PBE gives Sn2Cu2AgNi3 (Cmmm, No. 65) a DOS within ~0.4 eV of E_F of 0.514 states/eV per atom. r²SCAN predicts that PbPd2Lu2 (P4/mbm, No. 127) has a DOS within ~0.4 eV of E_F of 0.471 states/eV per atom. PBEsol predicts that Cu9Au2Pt (P-3m1, No. 164) has a DOS within ~0.4 eV of E_F of 0.266 states/eV per atom. LAK predicts that GeSi3 (C2, No. 5) has a DOS within ~0.4 eV of E_F of 0.041 states/eV per atom. r²SCAN predicts that the O_{i}× defect in Zr5HfN6 (P2/m, No. 10) (24-atom supercell) has a DOS within ~0.4 eV of E_F of 0.276 states/eV per atom. r²SCAN predicts that a neutral Ga vacancy (next to 1 N) in Ga2Al2N3Sb (Pm) (32-atom cell) has a DOS within ~0.4 eV of E_F of 0.165 states/eV per atom. PBE predicts that the V_{O}× defect in FeCdO2 (R-3m, No. 166) (28-atom supercell) has a DOS within ~0.4 eV of E_F of 0.475 states/eV per atom, a spin polarization P close to the Fermi level of -91.11 %, a total spin moment per cell of 28 μ_B and a largest atomic spin magnetic moment of 3.719 μ_B. PBEsol predicts that face-centered cubic Pd (remark: doubtful) has a DOS within ~0.4 eV of E_F of 1.613 states/eV per atom. PBEsol predicts that PdPtIr2Si4 (Pm, No. 6) has a DOS within ~0.4 eV of E_F of 0.175 states/eV per atom. PBEsol predicts that TaNb4N5 (Amm2) has a DOS within ~0.4 eV of E_F of 0.118 states/eV per atom. LDA gives the N_{i}× defect in Al4N3P (Amm2, No. 38) (32-atom supercell) a DOS within ~0.4 eV of E_F of 0.070 states/eV per atom. PBEsol predicts that Al3Pt5 (Pbam, No. 55) has a DOS within ~0.4 eV of E_F of 0.277 states/eV per atom. LDA gives a neutral Ga vacancy (site 2 of 4) in In2Ga4AsSb5 (Pm) (24-atom cell) a DOS within ~0.4 eV of E_F of 0.318 states/eV per atom. rVV10 gives a neutral C vacancy (site 4 of 4) in Sn5C4Ge (Cm) (30-atom cell) a DOS within ~0.4 eV of E_F of 0.236 states/eV per atom. r²SCAN+D3(BJ) gives the V_{Bi}× defect (next to 3 Bi and 3 S) in Bi4SeS (P-3m1, No. 164) (36-atom supercell) a DOS within ~0.4 eV of E_F of 0.378 states/eV per atom. optB88-vdW predicts that the N_{C} defect in ZrCu2MgC2 (P4/mmm, No. 123) (x_N = 25%) has a DOS within ~0.4 eV of E_F of 0.421 states/eV per atom. r²SCAN predicts that the Sc_{Ti} defect in TiB (Pnma, No. 62) (substitution level 1/16) has a DOS within ~0.4 eV of E_F of 0.503 states/eV per atom. PBEsol gives the As_{P} defect in o-RuZrP (x_As = 25%) a DOS within ~0.4 eV of E_F of 0.558 states/eV per atom. LDA gives a neutral S-on-Se antisite (site 1 of 4) in NbW3S4Se4 (Pm) (24-atom cell) (remark: doubtful) a DOS within ~0.4 eV of E_F of 0.251 states/eV per atom. vdW-DF2 predicts that the N_{S} defect in 1T-TiS2 (+1.5% biaxial strain in the (0001) plane, 1/18 doping) (remark: doubtful: the average over energy may be far from the value at the Fermi level itself, and can even change the other way) has a DOS within ~0.4 eV of E_F of 0.162 states/eV per atom. AM05 gives Al2CuNi (P4/mmm, No. 123) a DOS within ~0.4 eV of E_F of 0.241 states/eV per atom. r²SCAN+rVV10 gives the N_{i}× defect in NbTaN2 (Imm2, No. 44) (32-atom supercell) a DOS within ~0.4 eV of E_F of 0.116 states/eV per atom. PBE gives Nb2TaHf3C6 (P-3m1, No. 164) a DOS within ~0.4 eV of E_F of 0.296 states/eV per atom. rev-vdW-DF2 predicts that Ta substituting for Zr in Zr2TiSe6 (C2/m) (1 in 6) has a DOS within ~0.4 eV of E_F of 0.336 states/eV per atom.